Simulation summary

gas-phase dissociative ionization e⁻ + GaHMe → GaMe + H⁺ + 2 e⁻
functional: PBE0-D3(BJ)//ωB97X-D3(BJ)
remark: not checked against measurements
0 K thermochemical threshold energy: 15.24 eV

gas-phase dissociative ionization e⁻ + SiMe(OH) → Si(OH)⁺ + CH3 + 2 e⁻
functional: PBE0-D3(BJ)//ωB97X-D3(BJ)
remark: not checked against measurements
0 K thermochemical threshold energy: 9.84 eV

SiCl3⁺ + SiCl + 2e⁻ fragmentation channel of gas-phase Si(SiCl3)Cl under electron impact
functional: ωB97M-V//ωB97X-D3(BJ)
remark: not checked against measurements
0 K thermochemical threshold energy: 10.36 eV

electron-attachment-induced fragmentation of vapor-phase NbF2Cl into NbF2⁻ and neutral Cl
functional: PBE0-D3(BJ)//ωB97X-D3(BJ)
remark: not checked against measurements
0 K thermochemical threshold energy: 3.55 eV